DFT results

At the r²SCAN level, GeSiS4(112) surface in No. 82 shows an E_surf of 0.61 J m⁻². At the r²SCAN level, RuTeSe(110) surface in No. 198 shows an E_surf of 1.19 J m⁻². According to r²SCAN, ThCo2Ge2(105) surface in No. 139 has an E_surf of 1.44 J m⁻². According to RPBE, Re2Al(110) surface in No. 139 has an E_surf of 2.45 J m⁻². According to r²SCAN, Hf24SnSi15(011) surface in No. 44 has an E_surf of 2.08 J m⁻². At the r2SCAN+rVV10 level, the (010) surface of Sr2SiSe4 in Ama2 shows an E_surf of 0.57 J m⁻². At the r2SCAN+rVV10 level, BaAg3Zn2(110) surface in No. 63 shows an E_surf of 0.86 J m⁻². At the r²SCAN level, the (0001) surface of GaSiS in R-3m shows an E_surf of 0.03 J m⁻².